Simulation summary

| compound | space group | case | theory | remark | calculated VBM–CBM gap [eV] | lab value |
|---|---|---|---|---|---|---|
| HfCu2P2 | C2/m | - | HSE03 | - | 0.00 | - |
| Rh2FeGe | - | (100)-oriented film, ≈8-Å-thick layer, indices in the ordered crystal's lattice basis | hybrid DFT (HSE06) | - | 0.00 | - |
| LaLuW2O8 | C2 | - | DFT (r2SCAN) | doubtful: the gap is so narrow that the bands may be crossed or inverted | 0.06 | - |
| Zn2NiSc3 | Cmmm | - | hybrid DFT (HSE06) | - | 0.00 | - |
| InK2Cl3 | Immm | - | MS0 | - | 3.45 | - |
| (100)-oriented Ni6SbTe2 surface | I4mm | film 3.8 angstroms in thickness | DFT (PBEsol) | - | 0.00 | - |
| (100)-oriented Nb3Ge2 surface | P4/mbm | film 10.2 angstroms in thickness | HSE03 | - | 0.00 | - |
| (010)-oriented TiIn2F6 surface | C2/m | film 7.5 angstroms in thickness | HSEsol | - | 2.87 | - |
| TiHf2S3Se3 | R3 | - | rev-vdW-DF2 | doubtful: the gap is so narrow that the bands may be crossed or inverted | 0.11 | - |
| KNa2P | Pmmn | (100) surface, 19.6 Å film | HSE12 | - | 0.85 | - |
| SnTiPbBaO6 | Pmmm | - | DD-r2SCANH | - | 4.30 | - |
| (100)-oriented Cu2Pt2Y surface | I4/mmm | film 7.5 angstroms in thickness | hybrid DFT (HSE06) | - | 0.00 | - |
| W3Li4Na2O12 | P-1 | - | DFT (PBEsol) | - | 5.06 | - |
| Al5PAsSb3 | R3m | (11-20) surface, 8.4 Å film | DFT (PBEsol) | - | 0.77 | - |
| Pb2ClF5 | I4mm | - | DFT (r2SCAN) | - | 2.33 | - |
| TiScLa2O6 | P2_1/c | - | hybrid DFT (HSE06) | - | 2.14 | - |
| Rb2PdH4 | I4/mmm | (100) surface, 12.0 Å film | r2SCAN+rVV10 | - | 2.82 | - |
| (100)-oriented WTa8 surface | I4/mmm | film 9.8 angstroms in thickness | hybrid DFT (HSE06) | - | 0.00 | - |
| Zn2Sc6CS | C2/m | - | r2SCAN+rVV10 | - | 0.00 | - |
| Ta5Mo4Pt | P4/mmm | (110) surface, 6.8 Å film | hybrid DFT (HSE06) | - | 0.00 | - |
| SiGe | P21/m | (010) surface, 7.8 Å film, hydrogen-capped | DFT (LDA) | - | 1.12 | Si0.5Ge0.5 (alloy, amorphous): optical gap = 1.43 eV (film, hydrogenated a-Si,Ge:H, about 50 at.% Ge, magnetron sputtered, Tauc plot) |
| (100)-oriented Zn2Ag2La surface | I4/mmm | film 4.3 angstroms in thickness | hybrid DFT (HSE06) | - | 0.00 | - |
| (11-20)-oriented Ga3N2P surface | P3m1 | film 8.5 angstroms in thickness | DFT (r2SCAN) | - | 0.77 | - |
| MoW2SeS3Te2 | Cm | - | rev-vdW-DF2 | - | 0.74 | - |
| Li2SiS3 | Imm2 | - | DD-RSH-CAM | - | 3.38 | - |
| SnPt8 | I4/mmm | - | TASK | - | 0.00 | - |
| Ca2AlNbO6 | P21/c | (010) surface, 8.1 Å film | HISS | - | 5.03 | - |
| (11-20)-oriented Sn2Cu2Pd surface | P-6m2 | film 6.6 angstroms in thickness | DFT (r2SCAN) | - | 0.00 | - |
| (010)-oriented Hg2MgSSe2 surface | Cmc2_1 | film 3.6 angstroms in thickness | HSE12s | - | 2.42 | - |
| (100)-oriented Hf2ScSi2 surface | P4/mbm | film 7.0 angstroms in thickness | hybrid DFT (HSE06) | - | 0.00 | - |
| (110)-oriented YLa4Se5 surface | I4/mmm | film 11.9 angstroms in thickness | hybrid DFT (HSE06) | - | 0.00 | - |
| (11-20)-oriented Al4RhIr2Ti surface | R-3m | film 8.5 angstroms in thickness | HISS | not the ground state | 0.00 | - |